According to harmonic transition-state theory on r2SCAN+rVV10//rev-vdW-DF2, the reaction Ti(CH3CH(CH2)CH3)CpCl2* → Ti(CH3C(CH2)CH3)CpCl2* + H* on Al-terminated γ-TiAl(110) (remark: the same calculation in rev-vdW-DF2 missed its lab check on barriers; the energy of spin polarization is rev-vdW-DF2's; the barrier may be too low, as DFT didn't follow the whole path; the barrier may be far too high, as the path may not begin at the reactant's lowest pose; the slab's lower magnetic state isn't used) has a log10 of the rate constant of the forward reaction in s⁻¹ at 200 °C of 2.5, a log10 of the rate constant of the forward reaction in s⁻¹ at 300 °C of 4.3, a log10 of the rate constant of the forward reaction in s⁻¹ at 400 °C of 5.6 and a base-10 logarithm of the per-site reverse rate constant in s⁻¹ at 300 °C and unit coverages of 5.4.

According to harmonic transition-state theory on rev-vdW-DF2, the dissociation of adsorbed Al(C₂H₅)₂Br into adsorbed Al(C₂H₅)Br and C₂H₅ on the Al-terminated Al₃Ta(110) surface (remark: this method missed its lab check on barriers; no saddle was found on the path) has a log10 of the rate constant of the forward reaction in s⁻¹ at 200 °C of 11.6, a log10 of the rate constant of the forward reaction in s⁻¹ at 300 °C of 12.1, a log10 of the rate constant of the forward reaction in s⁻¹ at 400 °C of 12.5, a base-10 logarithm of the per-site reverse rate constant in s⁻¹ at 300 °C and unit coverages of 13.1 and a log10 of the reaction probability per incident gas molecule at 300 °C of 0.0.

At the r2SCAN on r2SCAN+rVV10 geometries level, a Mg atom (bonded to 6 C, and to 3 Rh of the surface) of intact adsorbed MgCp2 on adsorbate-free Rh(111) (coverage 1.01 per nm²) (remark: partly dissociated, with a bond stretched by over 18%; at best metastable, as a reacted form is lower) shows a ground-state QTAIM charge of Mg of 1.58 e, a Bader charge on core-ionised Mg, counting the hole's positive charge of 1.60 e and a ΔN_Bader of the adsorbate (core-hole state minus ground state, overestimates charge transfer) of 0.98.

At the ωB97X-D3(BJ) level, gaseous Mg(EtCp)2⁻ (doublet, anion of: bis(ethylcyclopentadienyl)magnesium) (remark: the ion is at best metastable) shows a zero-point vibrational energy of 7.568 eV.

At the r2SCAN level, the S_O-Ag_Zn complex in zinc(II) oxide (ZnO) (charge +3, atom: S with 2 O at 1.62 Å, 1 Ag at 2.32 Å and 1 Zn at 2.71 Å, part of the defect) shows a S Bader charge q (ground state) of 1.22 e.

According to rev-vdW-DF2//r2SCAN+rVV10, the etch step (*O)Si(CH3)3 + H2O(g) → *OH + Si(CH3)3(OH)(g) (H2O breaking the last Si-O back bond) on α-cristobalite SiO₂(101) surface with 2.4 trimethylsiloxy groups/nm² and 2.4 OH/nm² (1.63 nm² cell) (remark: r2SCAN+rVV10 missed its lab check on barriers; a higher saddle may lie on the way) has an energy barrier from the adsorbed state of 1.71 eV, an energy of the TS referenced to the separated reactants of 0.94 eV and an E_TS − E_products(ads) of 1.77 eV.

According to r2SCAN, an O atom (bonded to 3 Ga at 1.88 to 1.96 Å) in amorphous Ga₂O₃ (defect-free, quenched sample 2) (remark: such values missed their lab check; a learned potential made the glass) has a ¹⁷O QCC (C_Q) of 5.58 MHz and an asymmetry η_Q of the quadrupole coupling tensor of 0.53.

According to r2SCAN-D4/SMD//B3LYP-D4, the aqueous cleavage of the Si-N bond of Si(OH)3-NHSi(CH3)3 (a cluster model of SiCN) by H3PO4 (3 further explicit waters, etchant at 1 mol/L, associative path) (remark: this method missed its lab check; the change with temperature is unreliable; ωB97M-V's Si-N barriers are far below those from measured etch rates) has a log10 of the reaction rate per bond in 1/s from the Eyring equation at 80 °C with 1 M etchant of 9.6 and a log10 of the reaction rate per bond in 1/s from the Eyring equation at 160 °C with 1 M etchant of 8.1.

According to HSE06-D3(BJ)//r2SCAN+rVV10, the reaction Si-H* + SiMe3(NMe2) → Si-SiMe3* + HNMe2 (SiMe3(NMe2) = (dimethylamino)trimethylsilane) on Si₀.₅Ge₀.₅(100)-(2×1):H (1 H per dimer atom) (1.22 nm² cell) (remark: r2SCAN+rVV10 missed its lab check on barriers; one random arrangement of the alloy) has a reaction barrier from the adsorbed state of 1.14 eV and a transition-state energy referenced to the reactants at infinite separation of 0.55 eV.

According to r2SCAN, a Ga atom (bonded to 4 O and 1 H; to 4 O without the defect; 2.03 Å from the defect) at interstitial H (charge -1; as H on metal; nearest metals Ga at 1.6 Å, Ga at 2.0 Å, In at 2.6 Å, Zn at 3.5 Å and Zn at 3.5 Å) in a-InGaZnO₄ model prepared by cooling at 270 K/ps (remark: such values missed their lab check; a learned potential made the glass; usually not the lowest form at this charge) has a ⁷¹Ga QCC (C_Q) of -33.9 MHz and an asymmetry η_Q of the quadrupole coupling tensor of 0.51.

At the RPBE-D3//r2SCAN+rVV10 level, EtSH adsorbed on a free monolayer of h-BN (coverage 0.74 per nm², intact) (remark: not checked against measurements) shows an adsorption energy E_ads (negative = exothermic) of -0.32 eV.

At the RPBE//rev-vdW-DF2 level, CH3CH2OH adsorbed on Ru(0001) precovered with 1.9 (EtCp) per nm² (1.59 nm² cell) (remark: the same calculation in rev-vdW-DF2 missed its lab check on clean surfaces) shows an E_ads (negative if bound) of 0.59 eV.